NH₂/NH-terminated β-Si₃N₄(0001) (6.0 NH₂ nm⁻², 6.0 NH nm⁻²), band of the bend of NH bonded to two Si (2 modes per cell) at the reacting site before the step Ru(dmbd)(CO)3 → Ru(dmbd)(CO)2* + CO (dmbd = 2,3-dimethylbutadiene), 1.5 nm² cell by PBEsol (remark: not checked against measurements) => integrated IR absorption intensity per cell, polarised along the surface normal 20 km/mol
gallium nitride (GaN), V_Ga–Zn_Ga, net spin 2 μB at charge 0 and 3 μB at charge -1, in a metastable form at charge 0 by r2SCAN (remark: the same atoms are lower as another defect; may be a broken-symmetry spin state; the spin is unsure; from an extrapolated curve; such barriers missed their lab check, and real ones can be far lower) => classical hole trapping barrier from configuration-coordinate potential energy curves, defect charge -1 before capture 0.01 eV
gas-phase dissociation Cu(nacnac)(NCMe)⁻ → Cu(NCMe) + nacnac⁻, NCMe: acetonitrile, nacnac: N,N'-dimethyl-2,4-pentanediiminato by ωB97M-V//ωB97X-D3(BJ) (remark: not checked against measurements; the ion may have a lower form; the ion is at best metastable; a dipole-bound anion wouldn't show in this basis) => 0 K dissociation energy 2.10 eV
gaseous SeMe(NCO), name: (isocyanato)(methyl)selenium by binary-encounter-Bethe (BEB) theory on G0W0 levels//ωB97X-D3(BJ) (remark: not checked against measurements) => total ionisation cross section σ_ion for 70 eV electrons 11.8 Å², total ionisation cross section σ_ion for 100 eV electrons 11.6 Å², total ionisation cross section σ_ion for 200 eV electrons 9.28 Å², total ionisation cross section σ_ion for 500 eV electrons 5.48 Å², total ionisation cross section σ_ion for 1000 eV electrons 3.33 Å²
reaction Ru(acac)2(CO)2(g) + 10/3 O3(g) → Ru(s) + 4 CO2(g) + 8 CO(g) + 7 H2(g), acac: acetylacetonate by rev-vdW-DF2 (remark: this method missed its lab check, putting depositions too far uphill) => reaction energy without zero-point or thermal corrections -13.09 eV, Gibbs free energy of reaction at 200 °C and 1 bar partial pressure of each gas -24.59 eV, Gibbs free energy of reaction at 300 °C and 1 bar partial pressure of each gas -26.63 eV, Gibbs free energy of reaction at 400 °C and 1 bar partial pressure of each gas -28.66 eV
non-crystalline In–Ga–Zn oxide with [In]:[Ga]:[Zn] = 1:3:2, O atom (neighbours Ga at 1.86 Å (which has 4 O), Zn at 1.94 Å (4 O), In at 2.14 Å (5 O)), defect-free, quenched sample 5, 1 eV broadening, energy scale calibrated to ZnO's measured peak by r2SCAN with a full core hole (remark: such values missed their lab check; a learned potential made the glass) => photon energy at which the O K-edge absorption cross section first reaches 0.25 Mb 532.02 eV, normalized first moment of the O K-edge XAS spectrum over 528–548 eV 538.40 eV, X-ray absorption peak energy Ep (O K edge, 1st of 3 peaks) 533.5 eV, position of the 2nd of 3 oxygen K-edge absorption peaks 538.0 eV, photon energy at the 3rd of 3 O K-edge absorption maxima 544.0 eV
cubic ruthenium silicide (RuSi) (Pm3̄m), Mo impurity, rich limits set by the pure elements or spontaneous vacancies, ignoring other compounds by optB86b-vdW on r2SCAN geometries (remark: the same calculation in r2SCAN missed its lab check; this route is in doubt) => activation energy for Si-vacancy-mediated diffusion at equilibrium under Ru-rich conditions, referenced to the most stable site 4.54 eV, Q (V_Si mechanism, equilibrium, Si-rich, from the most stable site) 6.35 eV
In₂O₃ in the amorphous state, O atom (bonded to 4 In; 2.84 Å from the defect) at interstitial H (charge -1; as a hydroxyl; nearest metals In at 2.5 Å, In at 2.6 Å, In at 2.7 Å, In at 2.8 Å and In at 2.9 Å) by HSE06 on r2SCAN geometries (remark: such values missed their lab check; a learned potential made the glass; it may ionize in a larger cell; metals trap two of the electrons, and in HSE06 such forms are almost never as stable as charge +1; includes a lasting rearrangement of the glass) => nuclear quadrupole coupling constant C_Q of ¹⁷O -3.08 MHz
HfO₂(1̄11) (monoclinic, hydroxylated, 2.3 terminal OH nm⁻² + 2.3 bridging OH nm⁻²), C atom (in C10H24N3W; bonded to N and 3 C; C-N 1.44 Å, C-C 1.53 to 1.54 Å) of the adsorbed product of the step O-H* + W(NtBu)2(NMe2)2 → O-W(NtBu)2(NMe2)* + HNMe2, coverage 0.76 per nm² by PBEsol ΔSCF on r2SCAN+rVV10 geometries (remark: not checked against measurements; the product may have lower forms) => core-level C 1s binding-energy shift (relative to C bonded to N and 3 C in gaseous W(NtBu)2(NMe2)2) 0.16 eV
N-substituted t-phase Hf₀.₅Zr₀.₅O₂ (space group P42/nmc), 3.12% of anion sites N, 1.56% of O sites vacant for charge compensation, clamped to the polar phase's (111) plane at +2% biaxial strain, in its own lowest orientation, one quasi-random Hf16Zr16O61N2 cell by r2SCAN+rVV10 (remark: the tetragonal cell is distorted, and is tetragonal only on average) => mean Bader charge on Hf atoms 2.72 e, mean Bader charge on Zr atoms 2.68 e, mean Bader charge on O atoms -1.36 e, mean Bader charge on N atoms -1.77 e
zinc-blende Si₀.₅Ge₀.₅, P_Si–P_Ge, an ordered alloy, charge +1, spin 1/2, about C3v symmetry, nucleus: Si with 1 P at 2.30 Å and 3 Ge at 2.40 to 2.42 Å, 4.03 Å from the atom with the most spin, mean of 3 alike by r2SCAN on HSE06 geometries (remark: the isotropic part lacks core polarization) => isotropic HFCC of ²⁹Si 7.35 MHz, b(²⁹Si) (A∥ = a + 2b) -0.54 MHz
hydroxylated wurtzite ZnO(0001) surface with 5.6 OH per nm² in bridge sites, surface O atom (bonded to H and 2 Zn; donating an H bond to O; 0.2 Å above the adsorbate-free surface's top heavy atom) beside the adsorbed product of the step OH* + HCOOH → O2CH* + H2O, coverage 0.92 per nm² by r2SCAN+rVV10 (remark: the slab has an unscreened polarization field; the product may have lower forms) => bond length d(O-H) 0.96 Å, minimum O–Zn bond length 2.00 Å, O-Zn bond length (max) 2.09 Å, length of the hydrogen bond donated to oxygen, measured between H and the acceptor 2.12 Å